{"compound": "monoclinic Ta2Nb2CN3", "space_group": "C2/m, No. 12", "method": "MACE-MPA-0 (machine-learned potential)", "wavenumber of the lowest-lying optical phonon at the Brillouin zone centre (negative if imaginary) [cm-1]": 128.3}
{"compound": "BiSbTe3", "space_group": "P2/m", "system": "sheet, 2 layers", "method": "PBE+D3(BJ)", "avg. NN distance r_NN [Å]": 3.044, "distance between the outermost atomic planes [Å]": 17.61, "average interlayer distance d [Å]": 10.10}
{"compound": "tetragonal bismuth oxytelluride", "space_group": "I4/mmm, No. 139", "method": "DFT (PBE)", "density of states within about 0.2 eV of the Fermi energy [states/eV per atom]": 0.048}
{"compound": "SnHfO4", "space_group": "Cmmm", "method": "rev-vdW-DF2", "calculated largest energy gap near the Fermi level [eV]": 2.313, "calculated energy separation between the highest filled and lowest empty states [eV]": 2.313}
{"compound": "LiAg3Pd2H4", "space_group": "Amm2", "system": "(010) surface, 9.2 Å film", "method": "DFT (PBEsol)", "work function Φ [eV]": 4.5}
{"compound": "GeBi2Te4", "space_group": "R-3m", "system": "sheet, 1 layer", "method": "rev-vdW-DF2", "electron affinity [eV]": 4.4}
{"compound": "monoclinic SnGeO4(001)", "space_group": "P2_1/c, No. 14", "system": "7.4 Å thick film", "method": "SevenNet-0 (machine-learned potential)", "surface energy per unit area [J m⁻²]": 1.2}
{"compound": "Pb2CdS2Se", "space_group": "P-3m1", "method": "HSE06@PBE", "calculated largest energy gap near the Fermi level [eV]": 1.046, "calculated energy separation between the highest filled and lowest empty states [eV]": 1.046}
{"compound": "orthorhombic Mo2GeSi3(010)", "space_group": "Amm2, No. 38", "system": "6.8 Å thick film", "method": "DFT (r2SCAN)", "density of states within about 0.2 eV of the Fermi energy [states/eV per atom]": 0.573}
{"compound": "cubic Zr4C3N", "space_group": "Pm-3m, No. 221", "method": "DFT (PBEsol)", "density of states within about 0.4 eV of the Fermi energy [states/eV per atom]": 0.201, "E_mix (ref. ZrN and ZrC, both Fm-3m) [meV per atom]": -39.86}
{"compound": "cubic Al4Sb3As", "space_group": "P-43m, No. 215", "method": "HSE06@PBE", "calculated band-gap energy [eV]": 1.3}
{"compound": "AlB2P3", "space_group": "P3m1", "system": "(11-20) surface, 6.8 Å film", "method": "DFT (r2SCAN)", "ionisation energy [eV]": 5.6}
{"compound": "monoclinic Pt-Pd compound Pt3Pd2(001)", "space_group": "C2/m, No. 12", "system": "13.1 Å thick film", "method": "WC", "remark": "doubtful", "density of states within about 0.2 eV of the Fermi energy [states/eV per atom]": 1.738}
{"compound": "rhombohedral Mg2TiSiO6", "space_group": "R3, No. 146", "method": "DFT (PBEsol)", "calculated band-gap energy [eV]": 3.4}
{"compound": "TaNbS4", "space_group": "P-6m2", "system": "P substituting for S (next to 3 Ta), 1 in 16", "method": "optB88-vdW", "remark": "doubtful", "density of states within about 0.4 eV of the Fermi energy [states/eV per atom]": 0.617}
{"compound": "trigonal SnSi2Ge3", "space_group": "P3m1, No. 156", "system": "vanadium replacing Sn, 1-in-4 replacement", "method": "DFT (r2SCAN)", "density of states within about 0.4 eV of the Fermi energy [states/eV per atom]": 0.163, "spin polarization near the Fermi level [%]": 31.80, "total spin magnetic moment of the cell [μB]": 1.423, "maximum local spin moment [μB]": 1.599}
{"compound": "rhombohedral Na2BiSbO6", "space_group": "R3, No. 146", "method": "MACE-MPA-0+D3(BJ) (machine-learned potential)", "bulk modulus B_0 [GPa]": 77}
{"compound": "tetragonal Si3C2Ge", "space_group": "I-4m2, No. 119", "method": "DFT (PBE)", "density of states within about 0.2 eV of the Fermi energy [states/eV per atom]": 0.196}
{"compound": "tetragonal CdZnS2 (cadmium zinc sulfide)", "space_group": "P-4m2, No. 115", "system": "Al_Cd defect, 1-in-8 replacement", "method": "DFT (r2SCAN)", "ΔE_sub [eV]": 0.3}
{"compound": "hexagonal Zr3W2Si3 (zirconium tungsten silicide)", "space_group": "P6_3/mcm, No. 193", "system": "neutral V_Si defect, 32-atom supercell, referenced to the pure elements", "method": "PET-OMat-S (machine-learned potential)", "E_form [eV]": 2.9}
{"compound": "face-centered cubic copper", "system": "Au_Cu defect, 1-in-27 replacement", "method": "DFT (PBEsol)", "remark": "doubtful: it includes the strain energy of another functional's geometry", "ΔE_sub [eV]": 0.0}
{"compound": "NaNCO", "space_group": "R3m", "system": "neutral Na vacancy, 32-atom cell, from the pure elements", "method": "rSCAN", "remark": "doubtful: it includes the strain energy of another functional's geometry", "E_form [eV]": 5.2}
{"compound": "LaZr3Si4", "space_group": "Pm", "system": "under -0.75% of biaxial strain in the (001) plane (on the ordered crystal's own axes)", "method": "DFT-LDA", "density of states within about 0.4 eV of the Fermi energy [states/eV per atom]": 0.460}
{"compound": "AlB2-type niobium diboride(11-20)", "system": "9.3 Å thick film", "method": "WC", "work function Φ [eV]": 4.6, "experimental value": "NbB2 (P6/mmm): work function 3.65 eV (probably effective work function, type uncertain, thermionic emission)"}